First-principles data

formula & space group & theory & result \\
\hline
Nb$_2$O$_{41}$Sb$_{24}$ & P222 & HSE06 hybrid DFT & calculated bandgap 2.90 eV \\
CuGe$_3$Sc$_3$ & C2/m & r2SCAN meta-GGA & volume per atom 17.9 Å³ per atom \\